| Crystal | Space group | Case | lab value | Method | Remark | Result |
|---|---|---|---|---|---|---|
| ordered W0.5Mo0.5AsBr | P3m1 | -2% biaxial strain in the (0001) plane | - | evGW0@PBEsol | - | theoretical band gap 0.91 eV |
| Mn4Co3Ni | P4/mmm | - | - | MEAM (force field) | - | volume 11.4 Å³ per atom |
| Co$_2$Ni$_3$Pt | No. 156 | - | - | TASK | - | density of states within about 0.2 eV of the Fermi level 1.074 states/eV per atom; spin polarisation near the Fermi level -76.07 %; largest spin moment on one atom 2.038 μB |
| HfMoS$_6$Sn | No. 156 | - | - | rMS-RPBEl | doubtful: it includes the strain energy of another functional's geometry | formation energy -0.66 eV per atom |
| BaMgAg2As2O8 | P-3 | - | - | TM | doubtful | hole mass (harmonic mean over directions) 1.867 m_e |
| Fe$_2$GeNi$_9$ | No. 123 | - | - | LDA | - | density of states within about 0.4 eV of the Fermi level 0.887 states/eV per atom; spin polarisation near the Fermi level -40.32 %; largest spin moment on one atom 2.867 μB |
| Ag$_4$AuCoSn$_6$ | No. 164 | - | - | HSE06 | - | theoretical band gap 0.00 eV |
| VSn | I4/mmm | - | - | PBEsol+DMFT | - | theoretical band gap 0.00 eV |
| LiBi4Nb3O14 | C2/c | +1.5% shear strain between [001] and [010] | unstrained LiBi4Nb3O14 (C2/c): band gap 3.0 eV | LDA | - | theoretical band gap 2.86 eV |
| Ru5CoNi2 | I4/mmm | at 8 GPa | - | optB88-vdW | - | net magnetic moment 0.20 μB per atom |
| ordered Cd$_{0.8}$Mg$_{0.2}$S$_{0.2}$Te$_{0.8}$ | No. 160 | - | - | r²SCAN | - | bulk modulus 42 GPa |
| ScSeCl | Pmmn | - | - | LDA | - | theoretical band gap 1.03 eV |
| ordered Hf$_{0.25}$Zr$_{0.25}$Ti$_{0.5}$SSe | No. 12 | at 3 GPa | - | GFN1-xTB (tight binding) | doubtful: it relaxed to a cell whose proportions differ from the given one's by over 8% | theoretical band gap 0.00 eV |
| Br$_2$FeI$_2$Li | No. 5 | -1.5% biaxial strain in the (001) plane | - | HSEsol | - | theoretical band gap 2.60 eV |
| Fe$_4$Ga$_3$Ge | No. 123 | - | - | PBEsol | - | transverse speed of sound in a polycrystal 3.219 km/s; elastic Debye temperature 473.0 K |
| Au$_3$SbY$_4$ | No. 139 | - | - | LDA | - | volume 22.6 Å³ per atom |
| rock-salt barium oxide | No. 225 | - | - | PBE0 | - | volume 21.1 Å³ per atom |
| TiV3C3 | R3m | - | - | r²SCAN | - | density of states within about 0.2 eV of the Fermi level 0.686 states/eV per atom |
| Au5AgP | P4/mmm | - | - | LDA | - | formation energy 0.06 eV per atom |
| Fe$_2$HfO$_9$Sr$_3$ | No. 123 | - | - | r²SCAN | - | net magnetic moment 0.53 μB per atom |
| ordered CaIn$_3$Si$_{0.5}$Ge$_{0.5}$ | No. 38 | - | - | SCAN | - | density of states within about 0.2 eV of the Fermi level 0.310 states/eV per atom |
| C2H6Hg | P21/c | - | - | HSE06+D3 | doubtful | hole mass (harmonic mean over directions) 2.195 m_e |
| Al$_2$CdO$_6$Sn | No. 164 | +2% biaxial strain in the (0001) plane, other dimensions held | - | HSE06 | - | theoretical band gap 0.25 eV |
| As$_4$Ba$_3$Cu$_2$Mg$_2$ | No. 164 | - | - | HSE03 | - | theoretical band gap 0.66 eV |